At the DFT (r2SCAN) level, Sc₅IrPt₂ in Pbam shows a σ_abs/V for a small spherical nanoparticle in water at λ = 400–700 nm of 16 μm²/μm³ and a σ_abs/V for a small spherical nanoparticle in water at λ = 700–1350 nm of 5.3 μm²/μm³.
According to DFT (r2SCAN), LiCdPO4 in Pnma has a number of 4d electrons per cadmium atom in filled states of 9.9, a centre of gravity of the occupied Cd 4d states with respect to the top of the valence band of -5.90 eV, a number of 3p electrons per phosphorus atom in filled states of 1.1, a centre of gravity of the occupied P 3p states with respect to the top of the valence band of -4.82 eV, a number of 2p electrons per oxygen atom in filled states of 5.1 and a centre of gravity of the occupied O 2p states with respect to the top of the valence band of -2.66 eV.